r2SCAN ΔSCF on r2SCAN+rVV10 geometries gives a surface Hf atom (bonded to 5 O and N, and to N of the adsorbate; 1.2 Å below the adsorbate-free surface's top heavy atom) beside intact adsorbed pyridine on aminated monoclinic HfO2(001) (bridging NH2: 3.8 nm⁻², bridging OH: 3.8 nm⁻²) (0.95 nm⁻² coverage) (remark: its lab check passed, but had no case like this; the surface is metastable, as it has a lower form; its calibration, in a metal, may not carry over; less sure for a transition metal in a compound) a Hf 4f7/2 binding energy (referenced to the vacuum level of the adsorbate-free surface, calibrated to one measured line) of 20.67 eV. r2SCAN on HSE06 geometries predicts that Tc on In's site in bixbyite In2O3 in Ia-3 (charge +3, spin 1/2, on the In site with 6 O at a mean 2.19 Å, about C2 symmetry, nucleus: In with 5 O at 2.12 to 2.18 Å, 3.49 Å from the atom with the most spin, mean of 2 alike) (remark: the isotropic part lacks core polarization) has an A_iso(¹¹⁵In) of 40.8 MHz and an anisotropic ¹¹⁵In hyperfine interaction constant b (A∥ = a + 2b) of 1.11 MHz. r2SCAN+rVV10 predicts that the reaction H(g) → H(surface) on initially clean ZrN(100) after adsorption of 7.2 H atoms per nm² (in-plane supercell area: 0.84 nm2) (remark: not checked against measurements; a rebuilt layer, which a real surface needn't reach) has a mean energy of reaction for building up this coverage from zero of -2.46 eV. harmonic transition-state theory on rev-vdW-DF2 gives the reaction HCOOH* → HCO* + OH* on Ru(0001) precovered with 1.3 (Cp) per nm² (1.59 nm² cell) (remark: this method missed its lab check on clean surfaces' barriers; any barrier to entering the layer is left out) a common logarithm of the reaction probability per surface collision from the gas phase at 300 °C, layer blocking not included of 0.0. PBEsol on HSE06 geometries gives Cl on O's site next to Ga on Zr's site in monoclinic ZrO2 in P21/c (charge -1, spin 1/2, on the O site with 3 Zr at a mean 2.09 Å, about C1 symmetry, nucleus: Zr with 7 O at 2.07 to 2.27 Å, 3.18 Å from the atom with the most spin) (remark: not checked against measurements; this charge is never the stable one) a quadrupole interaction constant eQV_zz/h for zirconium-91 of -11.7 MHz. r2SCAN on r2SCAN+rVV10 geometries gives a C atom (bonded to 3 H and C; one of 8 alike) of intact adsorbed Hf(NEt2)4 on F/a-SiO2 at 4.1 F atoms nm⁻² (0.69 nm⁻² coverage) (remark: one small patch, and a learned potential made the glass; the surface is metastable, as it has a lower form) a Bader charge on C in the ground state of 0.01 e, an atoms-in-molecules (AIM) charge on C with the core vacancy present and its charge counted of -1.13 e, a number of electrons gained by the adsorbate on core-hole formation from Bader analysis, which overestimates the charge transfer of 0.05 and a spread of the C 1s initial-state shifts across like atoms (highest minus lowest) of 0.62 eV. r2SCAN on r2SCAN+rVV10 geometries predicts that a Zn atom (in C2H5Zn; bonded to C, and to Ge of the surface) of the adsorbed product of the step Ge-H* + ZnEt2 → Ge-ZnEt* + C2H6 on Ge(100)-(2×1), with one H on each dimer atom (coverage 0.78 per nm²) (remark: the product may have lower forms) has a Bader charge on Zn in the ground state of 0.55 e, an atoms-in-molecules (AIM) charge on Zn with the core vacancy present and its charge counted of 0.90 e and a number of electrons gained by the adsorbate on core-hole formation from Bader analysis, which overestimates the charge transfer of 0.52. LAK on r2SCAN geometries predicts that an O atom (bonded to 2 In and 2 Ga at 1.99 to 2.14 Å) in amorphous InGaO_x (In/Ga = 3/1) (no defects, quench #8) (remark: such values missed their lab check; a learned potential made the glass) has a ¹⁷O quadrupole coupling C_Q (eQV_zz/h) of -0.80 MHz. r2SCAN meta-GGA gives the recoil ejection of H from the surface of Si(110):H (1 H per top Si) + 4.8 HCl/nm² (H bonded to 1 surface Si atom and 0.81 Å lower than the highest atom, initial velocity along the outward normal, 1.25 nm² supercell, T = 0 K) (remark: this method missed its lab check on differences between elements' cohesive energies) an unrelaxed removal energy of neutral H (all atoms fixed) of 3.80 eV. PBEsol ΔSCF on r2SCAN+rVV10 geometries gives a C atom (in a molecule with no bond to the surface; bonded to 2 H and 2 C; one of 2 alike) of intact adsorbed (benzene)(1,3-cyclohexadiene)ruthenium on Al2O3 (amorphous, 7.2 surface OH per nm²) (0.90 nm⁻² coverage) (remark: not checked against measurements; one small patch, and a learned potential made the glass; the surface is metastable, as it has a lower form) a core-level C 1s binding-energy shift (relative to C bonded to 2 H and 2 C in gaseous Ru(C6H6)(chd)) of -0.52 eV. r2SCAN ΔSCF on r2SCAN+rVV10 geometries gives a Cl atom (in ClH2Si; bonded to Si, and to Si of the surface) of reacted SiH2Cl2 (split into ClH2Si (on C and Si) and Cl (on Si)) on bare (11-20) face of 4H-SiC (0.93 nm⁻² coverage) (remark: its lab check passed, but had no case like this; other products may be lower) a Cl 2p3/2 binding energy (referenced to the vacuum level of the adsorbate-free surface, calibrated to one measured line) of 206.06 eV. r2SCAN ΔSCF gives an O atom (neighbours Zn at 1.94 Å (which has 4 O), Zn at 1.95 Å (4 O), In at 2.15 Å (4 O), In at 2.46 Å (6 O); 2.62 Å from the defect) at an O vacancy holding one H (charge -1; as H on metal; the missing O was bonded to 1 In, 1 Ga and 1 Zn; nearest metals Zn at 1.9 Å, Ga at 1.9 Å, In at 2.2 Å, Ga at 3.2 Å and In at 3.7 Å) in non-crystalline In–Ga–Zn oxide with [In]:[Ga]:[Zn] = 3:2:1 (remark: not checked against measurements; a learned potential made the glass; metals trap two of the electrons, and in HSE06 such forms are almost never as stable as charge +1; without the cell's charged background, about 0.2 eV higher per unit of positive charge) an O 1s BE shift vs. mean O BE of the defect-free film of -0.83 eV.